DFT results

crystal & symmetry & system & theory & remark & result & expt. \\
\hline
SrAgIn & No. 44 & (001) plane strained biaxially by -0.75% & r2SCAN & - & density of electronic states g(E) within roughly 0.2 eV on either side of the Fermi level 0.541 states/eV per atom; E(ε) − E(0) 0.724 meV atom⁻¹; mean in-plane stress σ$_{∥}$ (positive = tensile) -0.517 GPa & - \\
Ru4GeSi3 & R3 & at 8 GPa & r2SCAN & - & relative volume variation -3.379 % & - \\
NbPdAl & No. 194 & using the NbPdGa cell parameters & HSE06 & - & density of electronic states g(E) within roughly 0.2 eV on either side of the Fermi level 0.576 states/eV per atom & - \\
Sb$_{2}$Al$_{2}$PAs$_{3}$ & No. 160 & - & PBEsol & - & density of electronic states g(E) within roughly 0.2 eV on either side of the Fermi level 0.302 states/eV per atom & - \\
Ru$_{2}$Ga$_{3}$ & No. 139 & - & HSE06 & - & volume per atom 13.7 Å³ per atom & - \\
AlC2 & P6/mmm & on the lattice of AlB2 & HISS & doubtful: the k-mesh, or the interpolation on it, may be too coarse & density of electronic states g(E) within roughly 0.2 eV on either side of the Fermi level 0.342 states/eV per atom & - \\
Sr$_{3}$Se$_{2}$Te & No. 164 & - & B3LYP+SOC & - & calculated energy gap 2.73 eV & - \\
ZrTi4C5 & I4/m & - & PBEsol & - & volume per atom 10.5 Å³ per atom & - \\
V$_{4}$GaGe & No. 123 & (001) plane strained biaxially by +2% & r2SCAN & - & calculated energy gap 0.00 eV & - \\
Ta$_{2}$W$_{2}$Cu & No. 12 & - & PBEsol & - & Debye temperature derived from elastic moduli 284.1 K & - \\
CoPS & No. 31 & - & HSE12s & - & calculated energy gap 1.38 eV & CoPS (pyrite-type derivative, tetragonal): band gap 0.4 eV (298 K) \\
CuScSiTe$_{4}$ & No. 82 & - & r2SCAN & without LO-TO splitting & highest phonon wavenumber at q = 0 (without LO–TO splitting) 345 cm-1 & - \\
Ag2InAlTe4 & I-4 & - & HSE06 & doubtful: it includes the strain energy of another functional's geometry & E$_{f}$ -0.46 eV atom⁻¹ & - \\
L12 Pd3Sn & Pm-3m & +2.4% biaxial strain in the (001) plane & vdW-DF2 & - & lowest q = 0 optical phonon frequency ν$_{opt}$ (minus sign if imaginary) 61.27 cm-1 & - \\
corundum-type V$_{2}$O$_{3}$ & No. 167 & - & HSE06 & doubtful & calculated energy gap 1.10 eV & V2O3 (phase not stated): band gap 0.6 eV (approximate, insulating phase below about 150 K) \\
Ta3W2Mo & P2/m & - & PET-OMat-S (machine-learned potential) & - & bulk modulus K 229 GPa & - \\
WRu$_{2}$Ag & No. 40 & using the WRu$_{2}$Ir cell parameters & r2SCAN & - & electron-phonon resistivity at 300 K 41.7 μΩ·cm & - \\
Sr$_{3}$Ti$_{2}$SnO$_{9}$ & No. 164 & - & r2SCAN & - & ε(0) 91.1 & - \\
rhombohedral BiFeO$_{3}$ & No. 161 & (10$\bar{1}$0) plane strained biaxially by +1% & LDA & - & calculated energy gap 1.02 eV & - \\
Y$_{4}$As$_{3}$N & No. 221 & - & PET-OMat-S (machine-learned potential) & - & bulk modulus K 78 GPa & - \\
CsLiZrF6 & P312 & - & LDA & - & volume per atom 17.2 Å³ per atom & - \\
NbNi & No. 123 & - & r2SCAN & - & density of electronic states g(E) within roughly 0.2 eV on either side of the Fermi level 0.904 states/eV per atom; average electron speed at the Fermi level 4.418 10⁵ m/s; intraband plasma frequency ω$_{p}$ (isotropic average) 6.707 eV; basal-plane Drude plasma energy ħω_p 6.836 eV; c-axis unscreened plasma energy 6.443 eV; direction-averaged resistivity scaling figure of merit (ρ$_{0λ}$) 6.123 10⁻¹⁶ Ω m² & - \\
Ag2PbTe3 & Imm2 & - & PET-OMat-S (machine-learned potential) & - & volume per atom 35.5 Å³ per atom & - \\
LaBiRuAlO6 & R3 & - & WC & - & magnetic moment 0.09 μB/atom & - \\